Simulation summary

amorphous Ga2O3 (a-Ga2O3), O atom (bonded to 3 Ga at 1.86 to 2.02 Å) (the higher in coupling of 2 such), defect-free, quenched sample 6 by r²SCAN (remark: such values missed their lab check; a learned potential made the glass) -> quadrupole coupling C_Q of ¹⁷O 5.92 MHz, field-gradient asymmetry η 0.36
gallium zinc oxide (amorphous, 1 Ga per 2 Zn), O atom (bonded to 1 Ga and 3 Zn; 2.74 Å from the defect) at interstitial H (charge -1; as H on metal; nearest metals Zn at 1.6 Å, Zn at 1.7 Å, Zn at 2.0 Å, Zn at 2.7 Å and Zn at 3.4 Å) by r²SCAN (remark: such values missed their lab check; a learned potential made the glass; usually not the lowest form at this charge) -> quadrupole coupling C_Q of ¹⁷O -3.04 MHz, field-gradient asymmetry η 0.79
amorphous In-Ga-Zn oxide (In:Ga:Zn = 2:1:3), O atom (bonded to 4 In; 2.71 Å from the defect) at an O vacancy holding one H (charge -1; as H on metal; the missing O was bonded to 2 In and 2 Zn; nearest metals In at 2.2 Å, In at 2.3 Å, Zn at 2.4 Å, Ga at 2.9 Å and Zn at 3.0 Å) by LAK on r²SCAN geometries (remark: such values missed their lab check; a learned potential made the glass; it may ionize in a larger cell; metals trap two of the electrons, and in HSE06 such forms are almost never as stable as charge +1; the sign means little, as η is near 1) -> quadrupole coupling C_Q of ¹⁷O 2.09 MHz
indium zinc oxide (amorphous, 1 In per 2 Zn), O atom (bonded to 2 In and 2 Zn; 3.10 Å from the defect) at an O vacancy (charge 0; the missing O was bonded to 2 In and 2 Zn; nearest metals In at 1.7 Å, Zn at 2.1 Å, Zn at 2.4 Å, In at 2.6 Å and Zn at 3.2 Å) by LAK on r²SCAN geometries (remark: such values missed their lab check; a learned potential made the glass; it may ionize in a larger cell) -> quadrupole coupling C_Q of ¹⁷O 1.77 MHz
indium gallium oxide (amorphous, 1 In per 2 Ga), O atom (bonded to 1 In and 2 Ga; 3.89 Å from the defect) at interstitial H (charge -1; as a hydroxyl; nearest metals Ga at 2.5 Å, Ga at 2.6 Å, In at 2.8 Å, In at 3.0 Å and In at 3.1 Å) by HSE06 on r²SCAN geometries (remark: such values missed their lab check; a learned potential made the glass; metals trap two of the electrons, and in HSE06 such forms are almost never as stable as charge +1; includes a lasting rearrangement of the glass) -> quadrupole coupling C_Q of ¹⁷O 4.62 MHz
gallium zinc oxide (amorphous, 2 Ga per 1 Zn), O atom (bonded to 3 Ga; to 3 Ga and 1 Zn without the defect; 2.67 Å from the defect) at an O vacancy (charge +2; the missing O was bonded to 3 Ga; nearest metals Ga at 2.1 Å, Ga at 2.1 Å, Ga at 2.6 Å, Ga at 2.8 Å and Zn at 2.9 Å) by HSE06 on r²SCAN geometries (remark: such values missed their lab check; a learned potential made the glass) -> quadrupole coupling C_Q of ¹⁷O 6.51 MHz
amorphous In2O3 (a-In2O3), O atom (bonded to 4 In; 3.28 Å from the defect) at interstitial H (charge -1; as a hydroxyl; nearest metals In at 2.6 Å, In at 2.7 Å, In at 2.9 Å, In at 3.2 Å and In at 3.2 Å) by HSE06 on r²SCAN geometries (remark: such values missed their lab check; a learned potential made the glass; metals trap two of the electrons, and in HSE06 such forms are almost never as stable as charge +1; includes a lasting rearrangement of the glass) -> quadrupole coupling C_Q of ¹⁷O 2.19 MHz
amorphous In-Ga-Zn oxide (In:Ga:Zn = 1:3:6), O atom (bonded to 1 Ga and 2 Zn; 3.53 Å from the defect) at an O vacancy holding one H (charge -1; as H on metal; the missing O was bonded to 1 Ga and 3 Zn; nearest metals Zn at 1.9 Å, Zn at 2.0 Å, Ga at 2.1 Å, Zn at 2.7 Å and Ga at 2.8 Å) by HSE06 on r²SCAN geometries (remark: such values missed their lab check; a learned potential made the glass; metals trap two of the electrons, and in HSE06 such forms are almost never as stable as charge +1) -> quadrupole coupling C_Q of ¹⁷O 4.99 MHz